Simulation summary

B₂FeY (#62)
functional: r²SCAN
mean Y Bader volume: 13.5 Å^3
mean Fe Bader volume: 12.8 Å^3
mean B Bader volume: 10.5 Å^3

C14H4S12 (P-1)
functional: r²SCAN+rVV10 shifted to the HSE06 gap
calculated excess of the optical onset over the energy gap: 0.12 eV
absorption threshold for vertical transitions at α = 10 μm⁻¹: 3.07 eV
direct optical absorption coefficient α at λ = 589 nm: 1.1 per μm
theoretical maximum power conversion efficiency of a 0.5 μm thick solar cell from direct absorption: 17.0 %

Ba₂CaN₆Tc₂ (#12)
functional: r²SCAN
VB1–VB2 splitting: 0.06 eV

PbPdY (#189)
functional: r²SCAN
formation enthalpy: -0.81 eV per atom